Simulation summary

Calculations on Sc substituting for Hf in HfMo2 in Fd-3m (12.5% Sc) with DFT (r2SCAN) yield a cell length a of 7.548 angstrom, an average nearest-neighbor distance at the 16-coordinate dopant site of 3.168 angstrom and a relative change in mean atomic volume of -0.018 %.

Calculations on HfZrTiN3 in P3m1, No. 156 with DFT (PBEsol) yield a cell length a of 3.140 angstrom and a lattice parameter c of 7.638 angstrom.